Simulation summary

Q: What does r²SCAN on HSE06 geometries give for chromium incorporated on the gallium sublattice (CrGa) in InGaZnO4 [P2/m, No. 10] (Ga and Zn ordered in rows, charge +1, spin 1, about Cs symmetry, nucleus: Zn with 4 O at 1.96 to 2.01 Å, 3.23 Å from the atom with the most spin, mean of 2 alike)?
A: The quadrupole coupling eQVzz/h of ⁶⁷Zn is -7.25 MHz and the net spin on the atom (in its Voronoi cell) is 0.003 electrons.

Task: estimate the PBEsol on HSE06 geometries result for nitrogen in an interstitial position (N_{i}) in wurtzite ZnO [P63mc, No. 186] (charge +2, spin 1/2, about Cs symmetry, nucleus: Zn with 3 O at 1.89 to 1.96 Å and 1 N at 1.97 Å, 1.97 Å from the atom with the most spin) (remark: this charge is never the stable one).
Answer: quadrupole coupling eQVzz/h of ⁶⁷Zn 26.6 MHz and net spin on the atom (in its Voronoi cell) 0.005 electrons